First-principles data

We ran DFT (r2SCAN) on Lu7Ag4Cu3S14 (space group P3) and found that its mean atomic volume is 21.2 Å³ per atom.
When ZrO2 (zirconia) (space group P-3m1) is calculated with G0W0 with the Bethe-Salpeter equation (from r2SCAN) (remark: estimated for the indirect exciton, with the direct one at 5.69 eV), the theoretical G0W0+BSE optical gap is 5.11 eV. In the lab, ZrO2 (phase not stated) shows a band gap of 5.8 eV.
When Ca3 Ge5 La2 (space group Cmcm) is calculated with DFT (r2SCAN) (remark: the magnetic order is undecided), the maximum atomic magnetic moment μ_max is 0.17 Bohr magnetons, the volume magnetization μ_0M is 0.00 T, the magnitude of the spin polarisation of the Fermi-level density of states is 0.00 % and the energy gain of the FM state over the most stable alternative spin configuration is -3.1 meV per magnetic atom.
We ran hybrid DFT (HSE06) on CaMgMo6S8 (space group P1) and found that its theoretical energy band gap is 2.05 eV.
When ordered Cd0.375Zn0.625O (space group Pmc21) is calculated with hybrid DFT (HSE06), the mean atomic volume is 13.4 Å³ per atom.
When Ba3 N1 P1 (space group Pnma) is calculated with DFT (r2SCAN), the formation enthalpy is -0.92 eV/atom.
We ran r2SCAN+rVV10 on MnTe (space group P4/nmm) and found that its theoretical minimum vertical gap between the valence and conduction bands is 1.76 eV. Experiment gives MnTe (NiAs type, P63/mmc) a smallest direct gap of 1.3 eV (approximate).
When Ru2 Si2 Y1 (space group I4/mmm) is calculated with DFT (r2SCAN), the root-mean-square Fermi speed ⟨v_F²⟩^(1/2) is 5.87 10⁵ m/s, the a-axis plasma energy ħω_p is 4.25 eV, the intraband plasma frequency for b-axis polarisation is 4.25 eV and the Drude plasma frequency for E ∥ c is 5.55 eV.
When N3 Ta1 Ti1 (space group Cmcm) is calculated with DFT (PBEsol), the theoretical energy band gap is 0.00 eV.
We ran RPBE on a (112)-oriented surface of Co2 Hf1 Mo1 Si2 (space group P21/m) and found that its DFT (RPBE) adsorption energy for N* is -1.46 eV.
When Ge1 Hf4 Sc2 Se12 (space group C2/m) is calculated with DFT (r2SCAN), the area fraction of the dominant facet family in the Wulff shape is 79 %, the Wulff shape flatness is 6.73, the degree of elongation of the equilibrium particle shape is 1.18 and the formation energy E_f of 5 nm NPs is -1.432 eV/atom.
When a (10-14)-oriented surface of K1 Lu1 O2 (space group R-3m) is calculated with DFT (r2SCAN), the surface formation energy is 0.70 J m-2.
When Mn2 Rh2 Sb1 (space group P-3m1) is calculated with DFT (r2SCAN), the bulk elastic modulus is 133 GPa.
We ran DFT (r2SCAN) on a (001)-oriented surface of Al2 B1 Mn1 (space group Pmmm) and found that its surface formation energy is 1.13 J m-2.
We ran DFT (r2SCAN) on rock-salt MnN (space group Fm-3m) and found that its mean atomic volume is 9.2 Å³ per atom.
We ran DFT (r2SCAN) on Ni8Pt8B (space group I4/mmm) and found that its maximum atomic magnetic moment μ_max is 1.00 Bohr magnetons, its volume magnetization μ_0M is 0.49 T, its magnitude of the spin polarisation of the Fermi-level density of states is 65 % and its energy gain of the FM state over the most stable alternative spin configuration is 32 meV per magnetic atom.